First-principles data

According to HSE06, Cl2I2Rb2Sn (I4/mmm, no. 139) has a computed lowest direct bandgap of 1.90 eV.